Calculated properties

MgTaB4 [P6/mmm] by r²SCAN, with faces that PET-OMat relaxed and DFT didn't -> formation energy of a 5 nm particle, from slabs that a learned potential alone relaxed -0.346 eV per atom
KScTe2 [R-3m] by DFT-HSE06 -> calculated band gap 1.56 eV
LiTa3N4 [Pm-3m] by DFT-r2SCAN -> volume 10.1 Å³/atom
BeAl2O4 [Pnma], V_Al^{×} defect by DFT-r2SCAN -> change of the net moment by a vacancy 3 μB
Si: silicon with 1 As added and 2 Si removed, structure 29d757 by our DFT code (PBEsol) -> energy from the start -0.74 eV
Ba3IrC [Immm] by r²SCAN+rVV10 -> volume 39.1 Å³/atom
LaYAl2O6 [Imm2] by DFT-r2SCAN -> magnetic moment 0.00 μB/atom
Pt/Pd(111) surface strained by +2% by RPBE -> lowest exchange energy with the second layer -0.08 eV, height of OH above the scaling line 0.30 eV
ThSn(PO4)2 [P-1] by DFT-r2SCAN -> volume 12.9 Å³/atom
TiNb6S8 [Pmma] by a learned potential, on a structure that the potential relaxed and DFT didn't -> volume by a learned potential, on a structure that it relaxed and DFT didn't 16.03 Å³ per atom, formation energy by a learned potential, on a structure that it relaxed and DFT didn't -1.239 eV per atom, energy above rivals by a learned potential, on a structure that it relaxed and DFT didn't 34 meV per atom
ZnPdSb2F16 (001) [P-1] by HSE06, with the vacuum from r²SCAN+rVV10 -> ionisation energy by HSE06 12.18 eV, electron affinity by HSE06 8.34 eV
CoAlO3 [R3c] by DFT-r2SCAN -> magnetic moment 0.00 μB/atom
KPb2F5 [Imm2] by DFT-r2SCAN -> formation energy -2.63 eV/atom
CaUO4 [R-3m] by DFT-r2SCAN -> calculated least direct gap 2.76 eV
TON-type SiO2 with 9 CF2 bridges by our DFT code (PBE-D3) -> refractive index 1.554, static permittivity 3.92, density 2.29 g/cm³
Li3AlSe3 [P222_1], As_Se defect by r²SCAN+rVV10, against HSE06's band edges -> defect's donor level, below the conduction-band bottom 2.97 eV, dopant acceptor level above the valence-band top 1.76 eV, defect's deepest level, from the nearer band edge 1.76 eV
Li2OsO5 [R32] by r²SCAN+rVV10 -> volume 13.8 Å³/atom
K2NaScBr6 [R3] by DFT-r2SCAN -> magnetic moment 0.00 μB/atom
NaBa3TaO6 [R-3c] by an optimally tuned hybrid (PBE-based) -> tuned share of exact exchange at short range 24.1 %, spread of the Wannier function that it's tuned on 1.62 Å²
Cd2P2O7 [C2/m] by DFT-r2SCAN -> calculated least direct gap 4.30 eV
phosphorus-doped ZnTe with a dopant concentration of 10^20.15 cm⁻³, annealed at 450 °C after growth at 830 °C, an anion share of 0.67 and a hydrogen partial pressure of 10^−1 bar by VASP (PBEsol) -> log10 of the holes per cm³ 20.15, log10 of the solubility per cm³ 19.77, supersaturation 0.189 eV
Cs8Sb2O9 [C2/m] by DFT-r2SCAN -> magnetic moment 0.00 μB/atom
NiCuAl2 (110) [Fm-3m] by RPBE -> adsorption energy of Cl by RPBE -0.72 eV, adsorption energy of OH by RPBE -0.45 eV, adsorption energy of Cl less that of OH by RPBE -0.27 eV
Rb2AgRhCl6 [P-3m1] by r²SCAN+rVV10 -> volume 26.6 Å³/atom
LiCu2P2 [I4/mmm] by r²SCAN+rVV10 -> density 4.65 g/cm³, energy above competing phases -25 meV/atom, cohesive energy 3.77 eV/atom, states at Fermi level 0.18 per eV per atom
ZrCu2Zn (110) [Fm-3m] by DFT-PBE -> surface energy 1.64 J/m2
half-Heusler NiZnSb (110), no spin by DFT-PBE -> surface energy 0.86 J/m2
Hf4Hg2CN2 [P-3m1] by r²SCAN+rVV10 -> volume 14.9 Å³/atom
ThVN3 [R3c] by DFT-r2SCAN -> density 9.07 g/cm³, energy above competing phases 5 meV/atom, cohesive energy 6.48 eV/atom
Tl3SbO3 [P-3m1] by r²SCAN+rVV10 -> magnetic moment 0.00 μB/atom
La2NiC2 (110) [I4/mmm] by DFT-r2SCAN -> work function 2.96 eV
CCH|Si4|Cl with 20×10¹² holes per cm² by VASP (PBE, rigid bands) -> Stark shift of the gap -62 meV, capacitance-equivalent thickness 2.03 nm